Within r2SCAN meta-GGA, an O atom (neighbours Ga at 1.83 Å (which has 4 O), Zn at 1.93 Å (4 O), Zn at 2.01 Å (5 O), Ga at 2.28 Å (5 O); 2.53 Å from the defect) at interstitial H (charge 0; as H on metal; nearest metals Zn at 1.8 Å, Zn at 1.8 Å, Ga at 2.9 Å, Ga at 2.9 Å and Zn at 3.2 Å) in amorphous In-Ga-Zn-O (In:Ga:Zn = 1:3:6) (remark: a learned potential made the glass; the structure isn't a minimum in HSE06; this form is never the stable one in HSE06) is found to have a Ns↑ − Ns↓ in the atom's PAW sphere of 0.003 electrons and a p-projected spin density integrated over the atomic PAW sphere of 0.078 electrons.

An In atom (neighbours O at 2.00, 2.07, 2.11, 2.23 and 2.24 Å; nearest metal In at 3.18 Å; 3.2 Å from the defect) at interstitial H (charge 0; as H on metal; nearest metals Zn at 1.7 Å, Zn at 1.8 Å, Zn at 2.8 Å, Zn at 2.9 Å and In at 2.9 Å) in amorphous InZnO_x (In/Zn = 1/3) was studied in r2SCAN meta-GGA (remark: a learned potential made the glass; the structure isn't a minimum in HSE06; this form is never the stable one in HSE06), where its Ns↑ − Ns↓ in the atom's PAW sphere equals -0.001 electrons, its p-projected spin density integrated over the atomic PAW sphere equals -0.001 electrons and its l = 2 spin population in the atom's PAW augmentation sphere equals 0.000 electrons.

A Ga atom (neighbours O at 1.85, 1.85 and 1.86 Å; nearest metal Ga at 3.10 Å; 1.73 Å from the defect) with the most spin in its sphere at an O vacancy (charge +1; the missing O was bonded to 1 In, 1 Ga and 2 Zn; nearest metals Ga at 1.7 Å, Zn at 2.2 Å, In at 2.4 Å, Zn at 2.9 Å and Ga at 3.2 Å) in amorphous In-Ga-Zn oxide (In:Ga:Zn = 1:1:2) was studied in HSE06 on r2SCAN geometries (remark: a learned potential made the glass; this form is never the stable one in HSE06), where its Ns↑ − Ns↓ in the atom's PAW sphere equals 0.085 electrons, its p-projected spin density integrated over the atomic PAW sphere equals 0.105 electrons and its l = 2 spin population in the atom's PAW augmentation sphere equals 0.009 electrons.

Within LAK on r2SCAN geometries, an In atom (neighbours O at 2.18, 2.19, 2.21, 2.24 and 2.26 Å; nearest metal Zn at 3.16 Å; 4.48 Å from the defect) at interstitial H (charge 0; as H on metal; nearest metals Zn at 1.8 Å, Zn at 1.8 Å, Zn at 1.8 Å, In at 2.9 Å and Zn at 3.3 Å) in amorphous In-Ga-Zn-O (In:Ga:Zn = 5:1:6) (remark: a learned potential made the glass; the structure isn't a minimum in HSE06; this form is never the stable one in HSE06) is found to have a Ns↑ − Ns↓ in the atom's PAW sphere of -0.002 electrons, a p-projected spin density integrated over the atomic PAW sphere of 0.000 electrons and a l = 2 spin population in the atom's PAW augmentation sphere of 0.001 electrons.

An O atom (neighbours Ga at 1.90 Å (which has 4 O), Ga at 1.91 Å (3 O), Zn at 2.04 Å (4 O), Zn at 2.30 Å (5 O); 2.41 Å from the defect) at an O vacancy (charge +1; the missing O was bonded to 2 Ga and 1 Zn; nearest metals Ga at 1.6 Å, Zn at 2.6 Å, Ga at 2.7 Å, Ga at 3.1 Å and Zn at 3.2 Å) in amorphous GaZnO_x (Ga/Zn = 1/1) was studied in HSE06 on r2SCAN geometries (remark: a learned potential made the glass; this form is never the stable one in HSE06), where its Ns↑ − Ns↓ in the atom's PAW sphere equals 0.011 electrons and its p-projected spin density integrated over the atomic PAW sphere equals 0.049 electrons.

Within HSE06 on r2SCAN geometries, an In atom (neighbours O at 2.02, 2.05, 2.06 and 2.13 Å; nearest metal Ga at 3.24 Å; 2.78 Å from the defect) at an O vacancy (charge +1; the missing O was bonded to 2 In and 2 Ga; nearest metals Ga at 1.9 Å, In at 2.3 Å, Ga at 2.5 Å, In at 2.8 Å and In at 3.6 Å) in amorphous In-Ga-Zn-O (In:Ga:Zn = 2:3:1) (remark: a learned potential made the glass; it may ionize in a larger cell; this form is never the stable one in HSE06) is found to have a Ns↑ − Ns↓ in the atom's PAW sphere of 0.003 electrons, a p-projected spin density integrated over the atomic PAW sphere of 0.002 electrons and a l = 2 spin population in the atom's PAW augmentation sphere of 0.001 electrons.

Within LAK on r2SCAN geometries, an In atom (neighbours O at 2.06, 2.09, 2.11, 2.20 and 2.35 Å; nearest metal Ga at 2.92 Å; 2.33 Å from the defect) at an O vacancy (charge +1; the missing O was bonded to 2 In and 1 Ga; nearest metals Ga at 1.3 Å, In at 2.3 Å, In at 3.0 Å, Zn at 3.1 Å and Zn at 3.6 Å) in melt-quenched amorphous InGaZnO₄ (quench rate 270 K/ps) (remark: a learned potential made the glass; it may ionize in a larger cell; this form is never the stable one in HSE06) is found to have a Ns↑ − Ns↓ in the atom's PAW sphere of 0.011 electrons, a p-projected spin density integrated over the atomic PAW sphere of 0.008 electrons and a l = 2 spin population in the atom's PAW augmentation sphere of 0.004 electrons.

Within LAK on r2SCAN geometries, a Zn atom (neighbours O at 1.99, 2.00, 2.07 and 2.16 Å; H at 1.87 Å; nearest metal Zn at 2.99 Å; 1.87 Å from the defect) at an O vacancy holding two H (charge +1; as two H on metals; the missing O was bonded to 2 In and 2 Zn; nearest metals Zn at 2.0 Å, In at 2.0 Å, Zn at 2.2 Å, In at 2.9 Å and Ga at 3.0 Å) in amorphous In-Ga-Zn-O (In:Ga:Zn = 1:1:4) (remark: a learned potential made the glass; the structure isn't a minimum in HSE06; this form is never the stable one in HSE06) is found to have a Ns↑ − Ns↓ in the atom's PAW sphere of -0.004 electrons, a p-projected spin density integrated over the atomic PAW sphere of 0.008 electrons and a l = 2 spin population in the atom's PAW augmentation sphere of 0.035 electrons.

A Zn atom (neighbours O at 1.89, 1.89, 2.15 and 2.32 Å; nearest metal Ga at 2.79 Å; 4.29 Å from the defect) at an O vacancy (charge +1; the missing O was bonded to 1 In and 2 Ga; nearest metals Ga at 1.7 Å, Ga at 2.2 Å, In at 2.5 Å, Ga at 3.1 Å and Ga at 3.4 Å) in amorphous In-Ga-Zn-O (In:Ga:Zn = 1:4:1) was studied in LAK on r2SCAN geometries (remark: a learned potential made the glass; this form is never the stable one in HSE06), where its Ns↑ − Ns↓ in the atom's PAW sphere equals 0.003 electrons, its p-projected spin density integrated over the atomic PAW sphere equals 0.001 electrons and its l = 2 spin population in the atom's PAW augmentation sphere equals 0.001 electrons.

A Zn atom (neighbours O at 1.94, 1.95 and 2.00 Å; nearest metal Ga at 2.94 Å; 2.58 Å from the defect) at an O vacancy (charge +1; the missing O was bonded to 2 Ga and 2 Zn; nearest metals Ga at 2.2 Å, Ga at 2.3 Å, Zn at 2.4 Å, Zn at 2.6 Å and Ga at 3.5 Å) in amorphous Ga-Zn oxide (Ga:Zn = 2:1) was studied in HSE06 on r2SCAN geometries (remark: a learned potential made the glass; this form is never the stable one in HSE06), where its Ns↑ − Ns↓ in the atom's PAW sphere equals 0.019 electrons, its p-projected spin density integrated over the atomic PAW sphere equals 0.024 electrons and its l = 2 spin population in the atom's PAW augmentation sphere equals 0.012 electrons.

Within LAK on r2SCAN geometries, a Ga atom (neighbours O at 1.78, 1.86 and 1.87 Å; nearest metal Ga at 2.88 Å; 1.71 Å from the defect) with the most spin in its sphere at an O vacancy (charge +1; the missing O was bonded to 2 Ga and 1 Zn; nearest metals Ga at 1.7 Å, Ga at 1.7 Å, Zn at 2.2 Å, Zn at 2.7 Å and Zn at 3.6 Å) in amorphous GaZnO_x (Ga/Zn = 1/2) (remark: a learned potential made the glass; this form is never the stable one in HSE06) is found to have a Ns↑ − Ns↓ in the atom's PAW sphere of 0.045 electrons, a p-projected spin density integrated over the atomic PAW sphere of 0.081 electrons and a l = 2 spin population in the atom's PAW augmentation sphere of 0.012 electrons.

A Zn atom (neighbours O at 1.93, 1.99 and 2.02 Å; nearest metal In at 2.80 Å; 1.91 Å from the defect) at an O vacancy (charge +1; the missing O was bonded to 4 Zn; nearest metals Zn at 1.9 Å, Zn at 1.9 Å, Zn at 2.0 Å, Zn at 2.4 Å and Zn at 3.4 Å) in amorphous InZnO_x (In/Zn = 1/2) was studied in LAK on r2SCAN geometries (remark: a learned potential made the glass; it may ionize in a larger cell; this form is never the stable one in HSE06), where its Ns↑ − Ns↓ in the atom's PAW sphere equals 0.023 electrons, its p-projected spin density integrated over the atomic PAW sphere equals 0.023 electrons and its l = 2 spin population in the atom's PAW augmentation sphere equals 0.007 electrons.

Within LAK on r2SCAN geometries, a Ga atom (neighbours O at 1.78, 1.79 and 1.89 Å; nearest metal Zn at 2.73 Å; 1.83 Å from the defect) at an O vacancy holding one H (charge 0; as H on metal; the missing O was bonded to 1 In and 2 Ga; nearest metals In at 1.5 Å, Ga at 1.8 Å, Zn at 2.3 Å, Ga at 2.8 Å and Zn at 3.7 Å) in amorphous In-Ga-Zn-O (In:Ga:Zn = 1:2:1) (remark: a learned potential made the glass; this form is never the stable one in HSE06) is found to have a Ns↑ − Ns↓ in the atom's PAW sphere of 0.025 electrons, a p-projected spin density integrated over the atomic PAW sphere of 0.063 electrons and a l = 2 spin population in the atom's PAW augmentation sphere of 0.017 electrons.

Within LAK on r2SCAN geometries, an O atom (neighbours Ga at 1.87 Å (which has 3 O), Zn at 2.00 Å (4 O), Zn at 2.04 Å (4 O), Zn at 2.36 Å (4 O); 2.7 Å from the defect) at an O vacancy holding one H (charge 0; as H on metal; the missing O was bonded to 1 Ga and 2 Zn; nearest metals Zn at 1.8 Å, Zn at 2.1 Å, Zn at 2.7 Å, Zn at 2.8 Å and Ga at 2.8 Å) in amorphous GaZnO_x (Ga/Zn = 1/5) (remark: a learned potential made the glass; the structure isn't a minimum in HSE06; this form is never the stable one in HSE06) is found to have a Ns↑ − Ns↓ in the atom's PAW sphere of 0.010 electrons and a p-projected spin density integrated over the atomic PAW sphere of 0.120 electrons.

An In atom (neighbours O at 2.05, 2.09, 2.12, 2.18 and 2.19 Å; nearest metal Ga at 3.12 Å; 4.66 Å from the defect) at an O vacancy (charge +1; the missing O was bonded to 3 Ga; nearest metals Ga at 1.8 Å, Ga at 2.5 Å, Ga at 2.7 Å, In at 3.0 Å and Ga at 3.3 Å) in amorphous InGaO_x (In/Ga = 1/1) was studied in LAK on r2SCAN geometries (remark: a learned potential made the glass; it may ionize in a larger cell; this form is never the stable one in HSE06), where its Ns↑ − Ns↓ in the atom's PAW sphere equals 0.006 electrons, its p-projected spin density integrated over the atomic PAW sphere equals 0.002 electrons and its l = 2 spin population in the atom's PAW augmentation sphere equals 0.001 electrons.

A Ga atom (neighbours O at 1.83, 1.84 and 1.91 Å; H at 1.58 Å; nearest metal Ga at 3.04 Å; 1.58 Å from the defect) at an O vacancy holding one H (charge 0; as H on metal; the missing O was bonded to 3 Ga; nearest metals Ga at 2.2 Å, Ga at 2.4 Å, Ga at 2.6 Å, Ga at 3.1 Å and Ga at 3.3 Å) in amorphous form of Ga₂O₃ was studied in LAK on r2SCAN geometries (remark: a learned potential made the glass; this form is never the stable one in HSE06), where its Ns↑ − Ns↓ in the atom's PAW sphere equals 0.001 electrons, its p-projected spin density integrated over the atomic PAW sphere equals 0.008 electrons and its l = 2 spin population in the atom's PAW augmentation sphere equals 0.000 electrons.

Within HSE06 on r2SCAN geometries, an H atom (neighbours Ga at 1.69 Å (which has 4 O), Ga at 1.82 Å (4 O); nearest O at 2.65 and 2.68 Å) at an O vacancy holding one H (charge 0; as H on metal; the missing O was bonded to 3 Ga; nearest metals Ga at 1.9 Å, Ga at 1.9 Å, Ga at 2.0 Å, Ga at 3.1 Å and Ga at 3.6 Å) in amorphous InGaO_x (In/Ga = 1/5) (remark: a learned potential made the glass; this form is never the stable one in HSE06) is found to have a Ns↑ − Ns↓ in the atom's PAW sphere of 0.019 electrons.

Within HSE06 on r2SCAN geometries, an In atom (neighbours O at 2.14, 2.17, 2.30 and 2.33 Å; nearest metal Zn at 2.86 Å; 2.98 Å from the defect) with the most spin in its sphere at an O vacancy (charge +1; the missing O was bonded to 3 In; nearest metals In at 2.3 Å, In at 2.4 Å, In at 2.8 Å, In at 3.0 Å and In at 3.2 Å) in amorphous InZnO_x (In/Zn = 5/1) (remark: a learned potential made the glass; it may ionize in a larger cell; this form is never the stable one in HSE06) is found to have a Ns↑ − Ns↓ in the atom's PAW sphere of 0.157 electrons, a p-projected spin density integrated over the atomic PAW sphere of 0.057 electrons and a l = 2 spin population in the atom's PAW augmentation sphere of 0.005 electrons.

A Ga atom (neighbours O at 1.86, 1.86 and 1.88 Å; nearest metal Zn at 3.05 Å; 1.71 Å from the defect) with the most spin in its sphere at an O vacancy (charge +1; the missing O was bonded to 1 In, 1 Ga and 1 Zn; nearest metals Ga at 1.7 Å, Zn at 2.0 Å, In at 2.5 Å, Ga at 3.1 Å and In at 3.4 Å) in amorphous In-Ga-Zn-O (In:Ga:Zn = 1:3:2) was studied in HSE06 on r2SCAN geometries (remark: a learned potential made the glass; this form is never the stable one in HSE06), where its Ns↑ − Ns↓ in the atom's PAW sphere equals 0.081 electrons, its p-projected spin density integrated over the atomic PAW sphere equals 0.092 electrons and its l = 2 spin population in the atom's PAW augmentation sphere equals 0.015 electrons.

Within HSE06 on r2SCAN geometries, an H atom (neighbours Zn at 1.75 Å (which has 4 O), In at 2.23 Å (5 O); nearest O at 2.20 and 2.45 Å) with the most spin in its sphere at interstitial H (charge 0; as H on metal; nearest metals Zn at 1.7 Å, In at 2.2 Å, In at 2.8 Å, In at 3.0 Å and Ga at 3.2 Å) in amorphous In-Ga-Zn oxide (In:Ga:Zn = 10:1:1) (remark: a learned potential made the glass; the structure isn't a minimum in HSE06; this form is never the stable one in HSE06) is found to have a Ns↑ − Ns↓ in the atom's PAW sphere of 0.233 electrons.

Within r2SCAN meta-GGA, a Zn atom (neighbours O at 1.93, 1.99, 2.02 and 2.10 Å; H at 1.90 Å; nearest metal Zn at 2.89 Å; 1.9 Å from the defect) at interstitial H (charge 0; as H on metal; nearest metals Zn at 1.7 Å, Zn at 1.9 Å, In at 2.7 Å, Ga at 3.1 Å and In at 3.3 Å) in amorphous In-Ga-Zn-O (In:Ga:Zn = 3:1:2) (remark: a learned potential made the glass; the structure isn't a minimum in HSE06; this form is never the stable one in HSE06) is found to have a Ns↑ − Ns↓ in the atom's PAW sphere of -0.008 electrons, a p-projected spin density integrated over the atomic PAW sphere of 0.000 electrons and a l = 2 spin population in the atom's PAW augmentation sphere of 0.040 electrons.

Within LAK on r2SCAN geometries, an O atom (neighbours In at 2.07 Å (which has 4 O), In at 2.08 Å (5 O), In at 2.10 Å (6 O); 3.32 Å from the defect) at an O vacancy (charge +1; the missing O was bonded to 3 In; nearest metals In at 2.1 Å, In at 2.1 Å, In at 2.5 Å, Zn at 2.9 Å and In at 3.3 Å) in amorphous In-Ga-Zn oxide (In:Ga:Zn = 4:2:3) (remark: a learned potential made the glass; it may ionize in a larger cell; this form is never the stable one in HSE06) is found to have a Ns↑ − Ns↓ in the atom's PAW sphere of 0.007 electrons and a p-projected spin density integrated over the atomic PAW sphere of 0.053 electrons.

Within r2SCAN meta-GGA, a Ga atom (neighbours O at 1.88, 1.89, 1.89 and 1.90 Å; nearest metal Ga at 2.96 Å; 2.02 Å from the defect) at an O vacancy holding one H (charge 0; as H on metal; the missing O was bonded to 3 Ga; nearest metals Ga at 1.7 Å, Ga at 1.8 Å, Ga at 2.0 Å, Ga at 3.2 Å and Ga at 3.5 Å) in amorphous Ga-Zn oxide (Ga:Zn = 5:1) (remark: a learned potential made the glass; this form is never the stable one in HSE06) is found to have a Ns↑ − Ns↓ in the atom's PAW sphere of 0.028 electrons, a p-projected spin density integrated over the atomic PAW sphere of 0.022 electrons and a l = 2 spin population in the atom's PAW augmentation sphere of 0.010 electrons.

An O atom (neighbours Ga at 1.96 Å (which has 5 O), Zn at 2.10 Å (5 O), In at 2.13 Å (5 O), Ga at 2.20 Å (4 O); 1.94 Å from the defect) at an O vacancy (charge +1; the missing O was bonded to 1 In and 2 Ga; nearest metals Ga at 1.7 Å, Ga at 1.9 Å, In at 2.6 Å, Ga at 3.1 Å and Zn at 3.4 Å) in amorphous In-Ga-Zn oxide (In:Ga:Zn = 2:1:2) was studied in HSE06 on r2SCAN geometries (remark: a learned potential made the glass; this form is never the stable one in HSE06), where its Ns↑ − Ns↓ in the atom's PAW sphere equals 0.005 electrons and its p-projected spin density integrated over the atomic PAW sphere equals 0.048 electrons.

An In atom (neighbours O at 2.11, 2.17 and 2.23 Å; H at 2.11 Å; nearest metal Ga at 3.19 Å; 2.07 Å from the defect) with the most spin in its sphere at an O vacancy holding one H (charge 0; as H on metal; the missing O was bonded to 1 In and 3 Ga; nearest metals Ga at 2.1 Å, In at 2.1 Å, Ga at 2.3 Å, Ga at 2.4 Å and Ga at 3.3 Å) in amorphous InGaO_x (In/Ga = 1/2) was studied in LAK on r2SCAN geometries (remark: a learned potential made the glass; this form is never the stable one in HSE06), where its Ns↑ − Ns↓ in the atom's PAW sphere equals 0.225 electrons, its p-projected spin density integrated over the atomic PAW sphere equals 0.083 electrons and its l = 2 spin population in the atom's PAW augmentation sphere equals -0.008 electrons.